Calculated properties

At the MACE-MPA-0+D3(BJ) (machine-learned potential) level, AlIn₂N₃ (space group P3m1, no. 156) (remark: without LO-TO splitting) shows a highest Γ-point phonon frequency of 764 cm-1.
At the GGA-PBE level, nickel disilicide (space group Fm3̄m, no. 225) (sheared by +1.5% between the [001] and [110] axes) (remark: without LO-TO splitting) shows a highest Γ-point phonon frequency of 318 cm-1.